{"formula": "BiSbSeTe₂", "sg": "C2/m, monoclinic", "case": "C2/m atomic arrangement with 67% mixed pairs", "xc": "PET-OMAD-S+D3(BJ) (machine-learned potential)", "energy relative to the C2/m order with 56% unlike pairs [meV/atom]": 1.147}